First-principles data

Formula & Case & Method & Remark & O-H stretching vibration wavenumber without anharmonic correction [cm⁻¹] & Length of the O–H bond [Å] & Bader charge on H [e] \\
\hline
a-InGaZnO$_{4}$ with interstitial H & charge -1, as a hydroxyl whose O is bonded to Zn at 2.00 Å, In at 2.17 Å, with the next O 1.93 Å from H & r2SCAN & a learned potential made the glass; this method's wavenumbers just missed their lab check & 3522 & 0.976 & 0.60 \\